Computed values

Calculations on the band of the O-H stretch of hydrogen-bonded OH bonded to Si (the higher in wavenumber of 2 such; one mode per cell) at the reacting site before the step O-H* + SiMe3(NC4H8) → O-SiMe2(NC4H8)* + CH4 on amorphous SiO$_2$ with 4.1 OH/nm² (1.5 nm² cell) with rev-vdW-DF2 (remark: one small patch, and a learned potential made the glass) yield a mean internuclear distance r of the bonds taking part in the stretch of 0.985 angstrom.